| crystal | space group | case | theory | result | measured |
|---|---|---|---|---|---|
| RaGe | Cmcm, #63 | - | r2SCAN | K0 28 GPa | - |
| AgMgGaSe3 | Cc, #9 | - | r2SCAN | magnetic moment per atom 0.0 μB/atom | - |
| V3O7(OH) | P21/m, #11 | (20-1) facet | r2SCAN+rVV10 | specific surface energy 0.3 J/m2 | - |
| FeZn | P4/mmm, #123 | - | r2SCAN | K0 139 GPa | - |
| Rb2NaP | P63/mmc, #194 | - | r2SCAN+rVV10 | calculated band gap Eg 0.7 eV | - |
| alpha-rubidium azide | - | - | r2SCAN+rVV10 | ΔHf -0.2 eV per atom | formation enthalpy = -0.29 kJ/mol |
| orthorhombic magnesium tin nitride | - | - | r2SCAN | shear modulus of elasticity 66.6 GPa; Young's modulus E 171 GPa | - |
| AgSn4Se8 | R-3m, #166 | element: Sn | r2SCAN+rVV10, calibrated | ¹¹⁹Sn Mössbauer isomer shift 1.76 mm/s | - |
| Fe5Ni2(110) surface | I4/mmm, #139 | - | r2SCAN | specific surface energy 2.4 J/m2 | - |
| Ag3ZrTe4 | P-43m, #215 | - | r2SCAN+rVV10 | magnetic moment per atom 0.0 μB/atom | - |
| FeGaGe | Fddd, #70 | - | r2SCAN | first-step mass gain due to S uptake 10.8 % | - |
| TiFe14Ga | Cmmm, #65 | - | r2SCAN+DMFT at 600 K with a fixed double counting, paramagnetic | DMFT gap in the paramagnetic phase 0.0 eV; largest instantaneous local magnetic moment along one axis from DMFT 2.49 μB; maximum persistent local moment μ_loc (one Cartesian component, paramagnetic DMFT) 2.09 μB | - |